DFT results

Formula	Space group	Case	expt.	Method	Remark	Result
B20 CoSi	P213	(001) surface, 11.0 Å film	-	PW91	doubtful: it includes the strain energy of another functional's geometry	surface energy 1.80 J/m2
SnZnSe2	R3m, No. 160	V_Sn (q = 0) defect, 28-atom host supercell	-	PBE+D3(BJ)	-	mean outward shift of the defect site's first shell of neighbours 0.019 Å; largest shift of a host atom 0.210 Å
antifluorite Rh2P	-	-	a = 5.516 Å, density 9.13 g/cm³ (cubic)	DFT-PBEsol	-	lattice constant a 5.483 Å; density 9.541 g/cm³; mean distance to the nearest neighbour 2.374 Å; shortest distance between two atoms 2.374 Å
Bi	Im-3m, No. 229	-	-	PET-OMat-S (machine-learned potential)	-	elastic constant C11 29.42 GPa; elastic constant C12 51.63 GPa; elastic constant C44 15.74 GPa
BaSrZr2O6 (100)	I-42m, No. 121	d_slab = 8.8 Å	-	DFT-PBE	-	ionization potential 5.73 eV
Mg3STe2	Immm	-	-	revPBE	-	computed band gap 0.47 eV
Mg2CdZnS4	P3m1	-	-	SevenNet-0+D3(BJ) (machine-learned potential)	-	volume 22.3 Å³/atom
ordered Ga0.5Al0.5	R-3m, No. 166	-	-	PET-OMat-S (machine-learned potential)	-	volume 17.5 Å³/atom